With SevenNet-0 (machine-learned potential), we obtain for Ba2MgS2BrCl (I4mm, No. 107) a bulk elastic modulus of 33 GPa.
Calculations on CoGe2 (Cmce) (+1.5% biaxial strain in the (100) plane) with vdW-DF3-opt2 yield a computed band-gap energy of 0.0 eV. As measured, unstrained CoGe2 (phase not stated) has a band gap of 0 eV (metallic, no gap).